At the ωB97M-V//PBE0-D3(BJ) level, the gas-phase reaction BiMeCl2 → BiCl2 + Me (remark: not checked against measurements) shows a ΔH$_{diss}$(298 K) of the bond of 208.7 kJ mol⁻¹, a Gibbs free energy of reaction at 298 K and 1 bar of 164 kJ mol⁻¹, a Gibbs free energy of reaction at 500 K and 1 bar of 133 kJ mol⁻¹ and a Gibbs free energy of reaction at 700 K and 1 bar of 103 kJ mol⁻¹.
At the r2SCAN meta-GGA level, Co replacing Si at the coincidence-lattice interface between Si-terminated CoSi$_2$(111) and N-terminated TaN(0001) in the WC structure (substituting on the most open Si site, one antisite atom per 0.86 nm², matched at 7:12 surface cells, rotated by 10.9°, TaN strained by -2.2% and -2.2%) (remark: not checked against measurements; an idealized interface, with no sites tried inside the TaN; a lower structure may exist; the clean interface may be only metastable; the antisite atom relaxes over 1 Å off that site) shows an impurity segregation energy with respect to a substitutional lattice site in bulk CoSi$_2$ (negative if bound) of 0.22 eV.
According to LAK + defect scattering theory, an Ir monovacancy in AlIr (Pm-3m) (remark: not checked against measurements; may not be converged with the cell's size; spin-orbit coupling would change it) has a specific residual resistivity (dilute limit) of 8.09 μΩ cm per at.%.
At the harmonic transition-state theory on r²SCAN+rVV10//rev-vdW-DF2 level, the dissociation step *cyclo[CH$_2$CH$_2$CHCHCH] → *CpH + *H on the (111) surface of Al$_3$Sc (Al/Sc-terminated) (remark: the same calculation in rev-vdW-DF2 missed its lab check on barriers) shows a log₁₀ of the forward rate constant k$_f$ (s⁻¹) at 200 °C of 9.8, a log₁₀ of the forward rate constant k$_f$ (s⁻¹) at 300 °C of 10.3, a log₁₀ of the forward rate constant k$_f$ (s⁻¹) at 400 °C of 10.6 and a log10(k$_{rev}$/s⁻¹) at 300 °C, per site at unit coverages of 7.6.